{"formula": "Ba3SiSe", "sg": "Imma, orthorhombic", "xc": "MACE-MPA-0+D3(BJ) (machine-learned potential)", "shear modulus (Hill average) [GPa]": 7.03, "Young's modulus (Hill average) [GPa]": 19.52, "Poisson's ratio (Hill average)": 0.388, "longitudinal speed of sound in a polycrystal [km/s]": 3.050, "transverse speed of sound in a polycrystal [km/s]": 1.307, "elastic Debye temperature [K]": 126.6}
{"formula": "Ca2WSeO8", "sg": "P2/c, monoclinic", "case": "under uniaxial strain of +1.5% in the [100] direction", "xc": "PBEsol", "mean electron mass [electron masses]": 1.06}